Calculated properties

We ran RPBE on LaAgCoGe2 [I-4m2] (on the lattice of LaCuCoGe2) and found that its DOS within ~0.2 eV of EF is 0.702 states/eV per atom, its spin polarisation near the Fermi level is -46.18 % and its max. atomic spin moment ms is 1.102 μB.

When ordered Hf₀.₇₅Ti₀.₂₅N [Pm-3m, No. 221] (in the unit cell of Hf₃ZrN₄) is calculated with r²SCAN, the DOS within ~0.2 eV of EF is 0.384 states/eV per atom.